DFT results

interstitial F at the coincidence interface of C54 TiSi2(001) with two sheets of graphene, one solute atom per 0.59 nm², matched at 1:4 surface cells, rotated by 0.1°, graphene strained by -2.8% and -3.4%, with a the shortest axis and c the longest by r²SCAN+rVV10 (remark: not checked against measurements; an idealized interface, with no sites tried inside the graphene) => free-surface segregation energy from an interstitial site in bulk TiSi2 (negative if bound) (solute on the graphene fracture surface) -0.65 eV
monoclinic P21/c HfO2 co-doped with Al (6.25%) and Ta (6.25%) on the cation sublattice, zero external stress, random alloy modelled by one Hf28Al2Ta2O64 SQS by DFT (r2SCAN) (remark: not checked against measurements) => computed E_gap (counting any defect levels) 4.12 eV
Ni in place of one Al atom in the top plane of the Al/Ni-terminated NiAl(110) surface by BEEF-vdW on rescaled rev-vdW-DF2 geometries (remark: the same calculation in rev-vdW-DF2 missed its lab check on pure metals) => E_sub (Ni replacing Al, vs. solid Al and FM solid Ni) 1.39 eV, energy of the impurity at this site relative to the same kind of site 4.2 Å deep (negative means more stable here) 0.31 eV
surface reaction Hf(HCl)(NH2)Cl3_ads → Hf(NH2)Cl3_ads + HCl_ads at the Hf/N-terminated (100) surface of HfN by harmonic transition-state theory on r²SCAN+rVV10//rev-vdW-DF2 (remark: the same calculation in rev-vdW-DF2 missed its lab check on barriers; the program warned about an electronic state; freeing the products takes more than this barrier; a reactant or product has no intact minimum) => log10 k_fwd (s⁻¹) at 200 °C 9.6, log10 k_fwd (s⁻¹) at 300 °C 10.1, log10 k_fwd (s⁻¹) at 400 °C 10.4
one added water molecule (whole or as two hydroxyls) in amorphous In-Ga-Zn oxide (In:Ga:Zn = 5:1:6), at a site beside a void where it rests at charge 0 as two hydroxyls, with O bonded to Zn at 2.09 Å, In at 2.27 Å, In at 2.30 Å, and O bonded to Zn at 1.96 Å, Zn at 2.05 Å, Zn at 2.23 Å, Fermi level at the conduction band minimum, against water vapour by HSE06 (relaxed in HSE06) (remark: a learned potential made the glass; not checked against measurements, and a related check on crystals missed; without dispersion; one site in one model; includes a lasting rearrangement of the glass) => energy of formation for charge state 0 -0.45 eV
vacancy-compensated Ba-doped Pca2₁ ZrO2, Ba on 9.38% of cation sites and vacancies on 4.69% of O sites, zero external stress, random alloy modelled by one Zr29Ba3O61 SQS by hybrid DFT (HSE06) (remark: not checked against measurements; the polar phase is strongly distorted) => ⟨ε∞⟩ 4.54
2,2,6,6-tetramethyl-3,5-heptanedione (enol) adsorbed on bare Mo(110), 0.65 intact molecules per nm² by r²SCAN+rVV10 => minimum O-Mo distance between adsorbate O and surface Mo 2.10 Å, minimum C-Mo distance between adsorbate C and surface Mo 2.18 Å, largest C-O bond length change upon adsorption 0.168 Å, maximum change in C–C bond length upon adsorption 0.098 Å, largest O-H bond length change upon adsorption -0.056 Å
reaction AsH2(NH2)(g) + e⁻ → AsH2(g) + NH2⁺(g) + 2e⁻ by PBE0-D3(BJ)//ωB97X-D3(BJ) (remark: not checked against measurements) => minimum energy thermochemically required for the reaction at 0 K 13.73 eV
clean TiN(100) surface, C atom (bonded to H and 2 N) of intact adsorbed imidazole, adsorbed at a surface density of 0.86 × 10¹⁴ per cm² by r²SCAN ΔSCF on r²SCAN+rVV10 geometries (remark: not checked against measurements) => initial-state part of the C 1s shift (relative to C bonded to H and 2 N in gaseous imidazole, after adding the adsorbate-free surface's work function) 1.19 eV
Zn(C2H5)(hexafluoroacetylacetonato) on the (111) surface of copper, hfac: hexafluoroacetylacetonate by detailed balance with unit sticking on rev-vdW-DF2 (remark: this method missed its lab check on binding energies) => log10 of the thermal desorption rate constant k_des in s⁻¹ at 200 °C 6.4, log10 of the thermal desorption rate constant k_des in s⁻¹ at 300 °C 8.4, log10 of the thermal desorption rate constant k_des in s⁻¹ at 400 °C 9.7
the reaction HI* + O* → OH* + I* on Al-terminated γ-TiAl(110) by rev-vdW-DF2 (remark: not checked against measurements) => ΔrE for separately adsorbed species -0.37 eV
a parallel bilayer of WS2 midway between AbA BcB and AbA CaC stacking, under a vertical pressure of 4 GPa, sites lettered from the bottom, anions in capitals by optB86b-vdW (remark: not checked against measurements; sensitive to the choice of valence shells) => ΔH relative to AbA BcB 37.15 meV per unit cell, interlayer distance between facing atomic planes 2.839 Å
gaseous Ir(MeCp)(cod), name: (1,5-cyclooctadiene)(methylcyclopentadienyl)iridium by binary-encounter-Bethe (BEB) theory on Hartree-Fock orbitals with an ωB97M-V threshold (remark: not checked against measurements; Hartree-Fock's electronic state may differ from DFT's) => total ionisation cross section σ_ion for 8 eV electrons 0.248 Å², total ionisation cross section σ_ion for 10 eV electrons 1.05 Å², total ionisation cross section σ_ion for 12 eV electrons 2.90 Å², total ionisation cross section σ_ion for 15 eV electrons 6.75 Å², total ionisation cross section σ_ion for 20 eV electrons 14.8 Å², total ionisation cross section σ_ion for 30 eV electrons 26.8 Å²
one adsorbed Ga atom on the bare (10-10) surface of GaN by transition-state theory on PBEsol with r²SCAN+rVV10's prefactor (remark: the same calculation in r2SCAN+rVV10 missed its lab check on barriers; the prefactor is assumed, and may be tenfold off) => rate constant k_hop(25 °C) per path, easiest direction 3.1e+07 s⁻¹, rate constant k_hop(100 °C) per path, easiest direction 3.3e+08 s⁻¹, rate constant k_hop(250 °C) per path, easiest direction 4.8e+09 s⁻¹, rate constant k_hop(400 °C) per path, easiest direction 2.1e+10 s⁻¹
amorphous InGaZnO4 (cooled at 3 K/ps), In atom (bonded to 5 O; to 6 O without the defect; 3.67 Å from the defect) at interstitial H (charge -1; as a hydroxyl; nearest metals Ga at 2.4 Å, Ga at 2.4 Å, Zn at 2.5 Å, In at 3.1 Å and In at 3.2 Å) by DFT (r2SCAN) (remark: not checked against measurements; a learned potential made the glass; metals trap two of the electrons, and in HSE06 such forms are almost never as stable as charge +1; includes a lasting rearrangement of the glass; without the cell's charged background, about 0.2 eV higher per unit of positive charge; with the core hole its sign may differ) => In 1s BE shift (initial state only) vs. mean In BE of the defect-free film 0.41 eV, ΔEB(In 1s, initial state) with respect to the same site in the defect-free cell 0.36 eV
interfacial S in the Cu(111)/N-TaN(0001) coincidence interface (N-terminated TaN, WC structure type), A = 0.66 nm² per solute, coincidence lattice of 4:3 surface meshes, azimuthal rotation 30°, TaN strained by -0.6% and -0.6% by DFT (r2SCAN) (remark: not checked against measurements; an idealized interface, with no sites tried inside the TaN; the fracture surfaces are metastable; the host has moments that may be an artifact) => free-surface segregation energy, solute on the TaN fracture surface, referenced to a substitutional site in bulk copper (negative if bound) -2.15 eV